Simulation summary

crystal & symmetry & functional & remark & theoretical direct gap E$_{g}$,dir [eV] & experiment \\
\hline
InSe & C2/m & TASK & doubtful: the k-points may have missed a band edge, or a crossing of bands & 2.296 & InSe (rhombohedral, R3m): smallest direct gap 1.35 eV \\